Simulation summary

crystal	case	functional	remark	result
reaction Ru(dmbd)(CO)3* → Ru(CO)3* + dmbd* on Ru(0001) precovered with 10.1 H per nm²	1.59 nm² cell, dmbd: 2,3-dimethylbutadiene	rev-vdW-DF2	this method missed its lab check on clean surfaces' barriers; the search may have missed a lower arrangement of the layer; a lower path may have been missed; only an estimate, as no saddle converged	activation energy from the adsorbed reactant 0.95 eV; Ea,app (from the gas-phase reactant) -2.17 eV
surface reaction acac(ads) → CH3C(O)CHC(CH2)O(ads) + H(ads) on Mo(321)	acac: acetylacetonate	r2SCAN+rVV10//rev-vdW-DF2	the same calculation in rev-vdW-DF2 missed its lab check	activation energy from the adsorbed reactant 0.36 eV